Simulation summary

r2SCAN (VASP, on a learned potential's structure, coarse mesh) predicts that a Σ13(134) grain boundary in Mo with O in hole 1 has a segregation energy per point defect of -2.47 eV.
r2SCAN (VASP, relaxed, k points: 4, spin orbit: False) predicts that the B-on-Si defect in atomic layer 2 (site 4, next to 4 Si atoms) of the Si/amorphous Pt₀.₅₀Si₀.₅₀ junction, sample 2 has a dopant segregation energy referenced to the bulk of -0.14 eV, a ΔΦBn of 0.189 eV and a V_doped − V_undoped of -11.4 Å3.
r2SCAN (VASP, four layers) gives oxygen on the (111) face of rhodium an adsorption energy of oxygen at a coverage of 1/4 ML of -2.08 eV and a vertical vibrational frequency of oxygen at a coverage of 1/4 monolayer of 484 cm-1.
r2SCAN (VASP, on a learned potential's structure, coarse mesh) predicts that a Σ9(221) copper grain boundary with carbon in interstice 1, oxygen substituted at the spacious site and sulfur substituted at the tight site has a segregation energy per point defect of -0.67 eV and a boundary energy γ of -0.81 J m-2.
CCSD(T) at the basis limit gives an isolated F₂(HO)Si–OSiF₃ molecule an energy change on reaction with one CF radical of -0.984 eV.
r²SCAN predicts that the Σ13(510) Cu GB (form II) with V_Cu at the tight site has a segregation energy per point defect of -1.40 eV, a boundary energy γ of 0.952 J m-2, a grain boundary expansion of 0.257 Å and a resistance-area product of 0.109 fΩ m².
r2SCAN (our DFT code, four layers) predicts that oxygen on a monolayer of Al on Ta(110) has an adsorption energy of oxygen at a coverage of 1/4 ML of -4.53 eV and a vertical vibrational frequency of oxygen at a coverage of 1/4 monolayer of 345 cm-1.
r2SCAN (our DFT code, on a learned potential's structure, grain ang: 13, mesh ang: 32, relaxed ang: 9) gives a (11-21) grain boundary in Ru with O in hole 1 a segregation energy per point defect of -0.74 eV and a boundary energy γ of 0.45 J m-2.
CCSD(T) at the basis limit gives the insertion of SiHF into H3Si-SnH3 an insertion barrier relative to separated reactants of 12.76 kJ/mol and a ΔEr of -180.60 kJ/mol.
HSE06 (VASP, on relaxed structures, hybrid on mesh: True) gives Si migration along O-Si⁴⁺-O at the Si(111)/SiO₂ interface (model A, around site 16, Si-O-Si angles 139° and 152°) a hopping barrier of 2.54 eV.
r2SCAN (VASP, on a learned potential's structure, cutoff ev: 450, mesh ang: 64) predicts that a Σ5(310) Cu GB with C_i at site 1 has a segregation energy per point defect of -0.68 eV and a boundary energy γ of 0.43 J m-2.
CCSD(T) (PySCF, basis: cc-pV(T+d)Z) gives the insertion Al(OH) + H₃Si–SiH₃ → H₃Si–Al(OH)–SiH₃ a ΔEr of -63.91 kJ/mol.